First-principles data

Compound; Case; Theory; Remark; Calculated change in the band gap (undoped host with as many holes in jellium) [eV]; Rise of the absorption edge (undoped host with as many holes in jellium) [eV]; Optical effective mass (undoped host with as many holes in jellium) [m_e]; Unscreened plasma energy (undoped host with as many holes in jellium) [eV]
InSb (F-43m) with Si on 1.56% of the Sb sites (2.3×10²⁰ cm⁻³); periodic array of neutral dopants, at the undoped r2SCAN+rVV10 lattice, no spin-orbit coupling; LAK on r2SCAN geometries; the same calculation in HSE06 missed its lab check; -0.001; 0.268; 0.371; 0.915